Q: What does r²SCAN+rVV10 with HSE06 band edges give for a palladium interstitial in Al$_4$Sb$_3$As [P$\bar{4}$3m] (ordered alloy, at the chemical-potential limit that minimizes the defect formation energy, μ_Pd = -1.36 eV referenced to the element) (remark: a lower state may be missing; the defect may not keep this charge in a larger cell; not checked against measurements)?
A: The ΔE$_f$(q = -1) with the Fermi energy at the VBM is 3.58 eV.